DFT results

Compound, Symmetry, System, Theory, Remark, Result, observed
BaPb2S3, P-3m1, "P substituting for S (next to 3 Ba and 3 Pb), 8.33% P", DFT-PBEsol, "doubtful: the moment doesn't fit the electron count, so bands are partly filled on this k-mesh", M_tot per cell 0.662 μ_B; highest spin magnetic moment among all atomic sites 0.139 μ_B, -
fcc titanium, -, "substitutional manganese impurity (Mn_Ti), 1 out of 27", MACE-MPA-0 (machine-learned potential), -, energy of substitution 0.27 eV, -
In2PSb, Cm, "(010) surface, 8.8 Å film", hybrid DFT (HSE06), -, ⟨d_NN⟩ 2.606 Å; film thickness (nucleus to nucleus) 7.473 Å; smallest interatomic separation 2.517 Å, -
(100)-oriented BaPtGe3 surface, "I4mm, No. 107", d_slab = 6.8 Å, r2SCAN+SOC, -, workfunction 3.66 eV, -
Fe6Co2PtNi, "P4mm, No. 99", -, PET-OMat-S (machine-learned potential), -, elastic constant C44 108.2 GPa; Voigt-Reuss-Hill Poisson ratio ν_VRH 0.316, -
Ca2ScMoO6, C2/m, -, MACE-MPA-0 (machine-learned potential), -, bulk modulus B 148 GPa, -
ZrPd14Bi, "P4/mmm, No. 123", "neutral palladium vacancy (V_Pd) (site 4 of 5), 32-atom host supercell, chemical potentials taken from the elemental phases", hybrid DFT (HSE06), doubtful: it includes the strain energy of another functional's geometry, E_form 1.01 eV, -
(001)-oriented NbAu4 surface, "I4/mmm, No. 139", d_slab = 10.2 Å, DFT (r2SCAN), -, density of states N(E) averaged over approximately E_F ± 0.2 eV 0.438 states/eV per atom, -
Sr2AsI, -, "film, in (11-20) orientation,, thickness: approx. 9 Å, indexing: ordered cell", DFT-PBEsol, -, EA 2.39 eV, -
dimolybdenum phosphide, "I4/mcm, No. 140", -, optB88-vdW, -, density of states N(E) averaged over approximately E_F ± 0.4 eV 0.741 states/eV per atom, -
(101)-oriented KGaPo2 surface, "I4/mcm, No. 140", d_slab = 11.0 Å, HISS, -, calculated E_g 1.78 eV, -
K2SrZn2S4, "C2/m, No. 12", "selenium incorporated on the sulfur sublattice (Se_S) (3-fold site), 1 out of 24", HSEsol, -, calculated largest gap near E_F 3.083 eV; calculated energy separation between the highest filled and lowest empty states 3.083 eV, -
Fe3CoNi, -, "(11-20) film, about 7 Å thick, with Mn for the outermost Fe", DFT (r2SCAN), -, calculated E_g 0.00 eV, -
Hf3TiSe6Te2, "P2/m, No. 10", "iodine incorporated on the tellurium sublattice (I_Te), 1 out of 4", HSE12s, -, density of states N(E) averaged over approximately E_F ± 0.4 eV 0.251 states/eV per atom, -
V3Te2, "I4/mmm, No. 139", "2D sheet, N = 2 layers", MS-PBEl, -, workfunction 3.89 eV, -
BaCa2MgSi2O8, "P-3, No. 147", -, hybrid DFT (HSE06), -, a-axis length 5.432 Å; lattice parameter c 6.804 Å, "a = 5.427, c = 6.795 Å (powder, X-ray and neutron Rietveld)"
VSn2S4Se2, "C2/m, No. 12", -, rev-vdW-DF2, -, mean atomic volume 22.3 Å3/atom, -
TiPtS4, "I41md, No. 109", -, DFT-PBEsol, -, density of states N(E) averaged over approximately E_F ± 0.4 eV 0.515 states/eV per atom, -
RbLiRhF6, P312, "(11-20) surface, 7.9 Å film", hybrid DFT (HSE06), -, calculated E_g 0.83 eV, -
θ-Al2O3, C2/m, "(100) surface, 11.5 Å film", DFT-PBEsol, -, ionization potential 6.96 eV, -
Zr3SSe5, "P31m, No. 157", "2D sheet, number of layers: 1", PET-MAD-S 1.6+D3(BJ) (machine-learned potential), -, cleaving energy 0.34 J/m^2, -
In2GaAlSe6, C2/c, "(010) surface, 8.2 Å film", HLE16, -, ionization potential 6.85 eV, -
LaRhZn11, "P-1, No. 2", "neutral zinc vacancy (V_Zn) (next to 2 Rh and 8 Zn), 26-atom host supercell, chemical potentials taken from the elemental phases", PET-MAD-S 1.6 (machine-learned potential), -, E_form 1.29 eV, -
LuCl2Br, C2/m, -, rev-vdW-DF2, -, polycrystalline shear modulus in the Voigt-Reuss-Hill approximation 7.29 GPa; VRH Young's modulus 18.75 GPa; maximum phonon frequency at Γ (simulation cell) 256.6 1/cm; Voigt-Reuss-Hill Poisson ratio ν_VRH 0.286, -